Computed values

DFT (r2SCAN) gives the (103) surface of Mn2Cu2In3 [Pnma] an E_surf of 0.9 J/m2. DFT (r2SCAN) gives intermetallic Cu₂₄Al₇Sn(331) surface [Fm3̄m, No. 225] an E_surf of 1.6 J/m2. r²SCAN+U predicts that the (11-3) surface of TlTiTaO6 [P21/c] has an E_surf of 1.0 J/m2. DFT (r2SCAN) predicts that the (211) face of GaAlF₆ (gallium aluminum fluoride) [Fm3̄m, No. 225] (remark: perhaps lowered by a distortion) has an E_surf of 0.9 J/m2. DFT (r2SCAN) gives GaAl₄Cr₂V₅O₁₈(013̄) surface [P1̄, No. 2] an E_surf of 1.6 J/m2. DFT (PBEsol) gives the (041) face of WSi₂ (tungsten silicide) [C2/m, No. 12] an E_surf of 2.3 J/m2. r²SCAN+rVV10 predicts that α-LaS₂(112̄) surface has an E_surf of 0.8 J/m2. r²SCAN+rVV10 gives Ag₃AsSe₄(101) surface [Pmn2₁, No. 31] an E_surf of 0.4 J/m2. r²SCAN+rVV10 gives intermetallic Lu₃Pd₂(001) surface [I4/mmm, No. 139] an E_surf of 1.2 J/m2. DFT-LDA predicts that intermetallic Ti₂Ni₄Pd₅Al(112) surface [P4/mmm, No. 123] (no spin) has an E_surf of 2.4 J/m2. DFT (r2SCAN) gives Li₂PoO₄(100) surface [P4₁22, No. 91] (remark: may be polar) an E_surf of 0.8 J/m2. r²SCAN+rVV10 predicts that the (021) surface of NaBa4AgAs2Te2 [Pmmn] has an E_surf of 0.6 J/m2. r²SCAN+rVV10 predicts that Pt₉As₆Te₂(211) surface [Fm3̄m, No. 225] (remark: perhaps lowered by a distortion) has an E_surf of 1.1 J/m2. r²SCAN+rVV10 predicts that the (101̄1) face of RbYO₂ (rubidium yttrium oxide) [R3̄m, No. 166] has an E_surf of 1.0 J/m2. DFT (r2SCAN) gives the (211) face of PbAu₂O₄ (lead gold oxide) [I4₁/a, No. 88] an E_surf of 0.9 J/m2. r²SCAN+rVV10 predicts that Ag₁₃Cu₁₀Te₃I₂₁(010) surface [Pmm2, No. 25] has an E_surf of 0.2 J/m2.